According to DFT (PBEsol), the neutral iodine vacancy in EuBrI [No. 62] (24-atom cell) has an average outward relaxation of the first-neighbor shell around the defect of -0.025 angstrom and a maximum host-atom displacement of 0.110 angstrom.
According to MACE-MPA-0 (machine-learned potential), the neutral oxygen vacancy (site 1 of 4) in HCuTlSO5 [No. 11] (36-atom cell, from the pure elements) has an E_f of 2.96 eV.